We ran optB88-vdW on MgCdSe2 [P-4m2, tetragonal] and found that its energy relative to the composition-weighted average of MgSe and CdSe in their F-43m forms is -0.513 meV/atom.
When MgCd3Se4 [P-43m, cubic] is calculated with HSE (remark: doubtful: it includes the strain energy of another functional's geometry), the energy relative to the composition-weighted average of MgSe and CdSe in their F-43m forms is 0.715 meV/atom.